| formula | case | method | remark | oxygen K-edge XAS onset (0.25 Mb cross-section threshold) [eV] | centroid energy of the O K-edge absorption spectrum between 528 and 548 eV [eV] | O K-edge XAS peak position (1st of 2 peaks) [eV] | energy of the 2nd of 2 peaks in the O K-edge XANES [eV] |
|---|---|---|---|---|---|---|---|
| InGaZnO₄ quenched into the amorphous state at 270 K ps⁻¹ | O atom (of a hydroxyl; neighbours Ga at 1.87 Å (which has 4 O), In at 2.26 Å (6 O); H at 0.983 Å; 0.98 Å from the defect) at interstitial H (charge +1; as a hydroxyl; nearest metals Ga at 2.4 Å, Ga at 2.6 Å, In at 2.7 Å, In at 2.8 Å and Ga at 2.9 Å), 1 eV smearing, energy calibration from the experimental ZnO peak position | r2SCAN with half a core hole | such values missed their lab check; a learned potential made the glass | 533.80 | 540.21 | 535.2 | 539.1 |